Computed values

formula, system, theory, remark, result
amorphous HfO2 surface bearing 6.7 OH groups per nm², "reaction O-[C3H9Si]* + Y(MeCp)3 → O-Y(MeCp)2* + [C3H9Si]MeCp (Y(MeCp)3 = tris(methylcyclopentadienyl)yttrium) at a full inhibitor layer of (dimethylamino)trimethylsilane (bound by SiMe3(NMe2) + H* → SiC3H9* + C2H7N; 2.5 per nm²), 1.19 nm² supercell, gas pressure 10 Pa", transition-state theory on ωB97M-V//r²SCAN+rVV10, "not checked against measurements; from a constrained structure, not a true saddle; one patch of a glass that a learned potential made; with estimated vibrations", log10(k/s⁻¹) from the adsorbed state at 250 °C -25.2
clean TiN(100) surface, "Mo(CO)6 adsorbed on a full inhibitor layer of pivalic acid (bound by tBuCOOH → C5H9O2* + ½ H2; 3.9 per nm²), less one molecule per cell,, 1.78 nm² periodic slab model", rev-vdW-DF2//r²SCAN+rVV10, not checked against measurements; its electronic state is in doubt, "adsorption energy for molecular (undissociated) adsorption, negative if favorable -0.30 eV"
"methylated amorphous SiO2 (a model of SiOCH), with 2.8 Si-CH3 and 1.4 OH per nm²", "reaction O-H* + Ir(MeCp)(chd) → O-Ir(chd)* + MeCpH (Ir(MeCp)(chd) = (1,3-cyclohexadiene)(methylcyclopentadienyl)iridium), 1.45 nm² cell", HSE06-D3(BJ)//r²SCAN+rVV10, not checked against measurements; one patch of a glass that a learned potential made; the slab may have a lower form, "reaction energy to the adsorbed products, relative to the separated reactants 0.09 eV; reaction energy from the separated reactants to the separated products 1.42 eV; energy of the separated products relative to the separated reactants, with surface annealing 1.21 eV; by-product desorption energy 1.33 eV"